crystal; space group; case; functional; theoretical Eg [eV]; lab value
Al2BiSbTe4; P2/m, #10; -; HSEsol; 0.00; -
niobium diphosphide; C2/m, #12; (001)-plane biaxial strain: -0.5%; r²SCAN+D3(BJ); 0.00; -
Mg3ZrAg4; P4/mmm; -; DFT (PBEsol); 0.00; -
Sr4PtAu; P4/mmm, #123; -; hybrid DFT (HSE06); 0.00; -
AuAsTe4; C2/m, #12; ε_[100] = +1.5%, uniaxial; hybrid DFT (HSE06); 0.00; -
RaAu2I6; I4/mmm, #139; -; HSEsol; 0.00; -
Ti3Mo; Immm, #71; cell parameters taken from V3Mo; HISS; 0.00; -
8H-silicon carbide; P63mc, #186; +3% axial strain along [0001] at fixed cross-section; hybrid DFT (HSE06); 2.57; unstrained SiC (8H, P63mc): band gap = 2.86 eV (indirect, exciton gap)